Simulation summary

lanthanum copper nickel germanide (LaCuNiGe2) in I-4m2, (1 0 0) surface plane, 8.3-Å-thick slab | SG4 (remark: doubtful: it includes the strain energy of another functional's geometry) | E_surf: 1.5 J/m2
tin bismuth selenide (SnBiSe3) in P21/m, (0 1 0) surface plane, 6.0-Å-thick slab | r²SCAN+D3(BJ)+SOC (remark: doubtful: it includes the strain energy of another functional's geometry) | E_surf: 0.5 J/m2
TaWN in P31m, (10-10) surface, 13.5 Å film | r²SCAN+D3(BJ)-ATM | E_surf: 2.9 J/m2
lanthanum palladium arsenide (La2PdAs) in Cmcm, (1 1 0) surface plane, 8.1-Å-thick slab | vdW-DF-cx (remark: doubtful: it includes the strain energy of another functional's geometry) | E_surf: 1.3 J/m2
Zr-Ru-Rh-Ga compound ZrRuRhGa in F-43m, (1 1 0) surface plane, 11.0-Å-thick slab | PET-OMat-S (machine-learned potential) | E_surf: 1.8 J/m2
pyrite-type RhO2(0 0 1), 14.4-Å-thick slab | hybrid DFT (HSE06) (remark: doubtful: it includes the strain energy of another functional's geometry) | E_surf: 1.7 J/m2
Co-Cu-Al compound CoCu2Al4 in Cm, (0 1 0) surface plane, 6.9-Å-thick slab | DFT-PBEsol | E_surf: 1.7 J/m2
rubidium beryllium phosphide (Rb4BeP2) in R-3m, (11-20) surface plane, 8.6-Å-thick slab | DFT-PBEsol | E_surf: 0.3 J/m2
hexagonal LaBr3(0001), 6.7-Å-thick slab | DFT (LDA) (remark: doubtful: it includes the strain energy of another functional's geometry) | E_surf: 0.5 J/m2
Sr-Ni-Cu compound SrNiCu2 in R-3m, (11-20) surface plane, 4.1-Å-thick slab | DFT-PBEsol | E_surf: 1.2 J/m2
ordered InAs0.4Sb0.6(0 1 0) in Cm, 9.0-Å-thick slab | DFT (r2SCAN) | E_surf: 0.5 J/m2
zirconium nickel phosphide (Zr2NiP2) in P63/mmc, (11-20) surface plane, 7.5-Å-thick slab | MACE-MPA-0 (machine-learned potential) | E_surf: 1.8 J/m2
Y5AsSb4 in I4/mmm, (100) surface, 4.3 Å film | SevenNet-0 (machine-learned potential) | E_surf: 0.9 J/m2
Fe-Ni compound Fe8Ni in I4/mmm, (1 0 0) surface plane, 8.4-Å-thick slab | DFT-PBEsol | E_surf: 3.0 J/m2
delafossite ScAgO2(11-20) in R-3m, 6.4-Å-thick slab | DFT-PBEsol | E_surf: 1.0 J/m2
SrPdCuAsSb(1 0 0) in P4/nmm, 4.5-Å-thick slab | DFT (r2SCAN) | E_surf: 0.7 J/m2
D019 Ti3Sn(0001), 7.0-Å-thick slab | DFT (r2SCAN) | E_surf: 1.8 J/m2
Sr-Au-Ga compound SrAu5Ga in I-4m2, (1 0 0) surface plane, 3.6-Å-thick slab | DFT (LDA) (remark: doubtful: it includes the strain energy of another functional's geometry) | E_surf: 1.4 J/m2
RhAl3S6 in R-3, (11-20) surface, 12.0 Å film | DFT (r2SCAN) | E_surf: 0.7 J/m2
Sc-Zn-Sn compound ScZnSn in Pnma, (0 0 1) surface plane, 12.3-Å-thick slab | DFT (LDA) (remark: doubtful: it includes the strain energy of another functional's geometry) | E_surf: 1.4 J/m2
Mg2Tl in P-62m, (10-10) surface, 14.1 Å film | DFT (LDA) (remark: doubtful: it includes the strain energy of another functional's geometry) | E_surf: 0.7 J/m2
Pd3Sn4 in R-3m, (10-11) surface, 11.0 Å film | DFT-PBEsol | E_surf: 0.9 J/m2
Ru-Co-Ni compound Ru3CoNi2 in Cm, (0 1 0) surface plane, 5.2-Å-thick slab | BEEF-vdW (remark: doubtful: it includes the strain energy of another functional's geometry) | E_surf: 2.7 J/m2
Tl2GeF6 in P-3m1, (11-20) surface, 8.7 Å film | PET-OMat-S (machine-learned potential) | E_surf: 0.2 J/m2